First-principles data

r2SCAN+rVV10 run on m-ZrO2 (011) slab in vacuum (P21/c, 8 cation layers), 38 Å² surface cell, 1 NH3 added to each of the top and bottom faces (remark: not checked against measurements) finished: mean cation Bader charge in cation layer 1 (counted from the surface, mean of both faces) = 2.64 e, mean cation Bader charge in cation layer 2 (counted from the surface, mean of both faces) = 2.66 e, mean cation Bader charge in cation layer 3 (counted from the surface, mean of both faces) = 2.68 e, mean cation Bader charge in cation layer 4 (counted from the surface, mean of both faces) = 2.67 e
r2SCAN+rVV10 run on freestanding Hf0.5Zr0.5O2 membrane with (011) faces and 8 cation layers, derived from the polar oIII polymorph (Pca2_1), polar axis c, Hf and Zr in alternate planes, in-plane lattice relaxed, with areas as cut, with 1 × (OH⁻ added on the positive face and H⁺ added on the negative face) per 37 Å² cell (remark: not checked against measurements) finished: mean cation Bader charge in cation layer 1 (counted from the polarization's positive face) = 2.61 e, mean cation Bader charge in cation layer 2 (counted from the polarization's positive face) = 2.65 e, mean cation Bader charge in cation layer 3 (counted from the polarization's positive face) = 2.66 e, mean cation Bader charge in cation layer 4 (counted from the polarization's positive face) = 2.66 e, mean cation Bader charge in cation layer 5 (counted from the polarization's positive face) = 2.67 e, mean cation Bader charge in cation layer 6 (counted from the polarization's positive face) = 2.66 e
r2SCAN+rVV10 run on Pbcn HfO2 (100) slab in vacuum (6 cation layers), indices for (a, b, c) = (4.9, 5.7, 5.2) Å, 1 HF(ads) per 30 Å² on each side (remark: not checked against measurements) finished: mean cation Bader charge in cation layer 1 (counted from the surface, mean of both faces) = 2.63 e, mean cation Bader charge in cation layer 2 (counted from the surface, mean of both faces) = 2.66 e, mean cation Bader charge in cation layer 3 (counted from the surface, mean of both faces) = 2.67 e